Computed values

## Si0.5Ge0.5(100), with OH on each dimer's Si and H on its Ge, on alternate sides of the row, surface Si atom (bonded to O, Si and 2 Ge; 1.6 Å below the surface's top heavy atom; one of 2 alike)
r2SCAN on r2SCAN+rVV10 geometries results
remark: one random arrangement of the alloy
net Bader charge of the silicon atom in the ground state: 1.06 e
Bader charge of Si with the core hole (hole charge included): 0.18 e